## Ga4InAs2Sb3 [I-4m2]
hybrid DFT (HSE06) results
calculated minimum direct energy gap: 0.445 eV
m_h* (harmonic average over directions): 0.073 m_0

## MoYO3 (100) surface [Pnma], 8.8 Å thick
HSE12s results
remark: not the ground state; doubtful: it includes the strain energy of another functional's geometry
surface energy per unit area: 1.60 J m⁻²

## HfFePdAl [I-4m2], neutral Pd-on-Hf antisite, 32-atom cell
DFT (r2SCAN) results
N(E) within ~0.4 eV of E_F: 0.539 states/eV per atom
M_tot per cell: 0.000 μ_B
maximum local spin moment: 2.468 μ_B

## HfTaNb [I4mm], (100) surface, 8.4 Å film
rVV10 results
N(E) within ~0.2 eV of E_F: 1.321 states/eV per atom

## Sc3AlN2 [P63/mmc]
DFT (LDA) results
N(E) within ~0.4 eV of E_F: 0.386 states/eV per atom

## Ga2Al3As4Sb [Imm2]
DFT (r2SCAN) results
m_h* (harmonic average over directions): 0.207 m_0

## NiPdScMg [F-43m], neutral palladium-on-scandium antisite defect (PdSc), 32-atom simulation cell
DFT (r2SCAN) results
N(E) within ~0.4 eV of E_F: 0.552 states/eV per atom

## Cu9Hf2Sc [C2/m], gold substitutional on copper (AuCu) (site 3 of 3), 1/27 substitution
DFT-PBEsol results
N(E) within ~0.4 eV of E_F: 0.806 states/eV per atom